{"compound": "Fe3Co3Pt2Ni2", "space_group": "Pm", "method": "optB88-vdW", "density of states within about 0.2 eV of the Fermi level [states/eV per atom]": 0.901, "spin polarisation near the Fermi level [%]": -54.68, "largest spin moment on one atom [μB]": 2.749}
{"compound": "Bi3NiPt", "space_group": "P21/m", "system": "+1.5% uniaxial strain along [001], other dimensions held", "method": "r2SCAN+rVV10", "density of states within about 0.2 eV of the Fermi level [states/eV per atom]": 0.473}
{"compound": "CoCuNb2", "space_group": "I4/mmm", "system": "-1.5% uniaxial strain along [110]", "method": "r2SCAN", "density of states within about 0.2 eV of the Fermi level [states/eV per atom]": 0.826, "energy relative to the unstrained cell [meV/atom]": 2.818, "uniaxial stress, positive in tension [GPa]": -4.260}
{"compound": "AgAuBr5", "space_group": "C2/m", "system": "+1.6% biaxial strain in the (100) plane", "method": "rev-vdW-DF2", "density of states within about 0.2 eV of the Fermi level [states/eV per atom]": 0.488, "energy relative to the unstrained cell [meV/atom]": 2.324, "mean in-plane stress, positive in tension [GPa]": 0.741}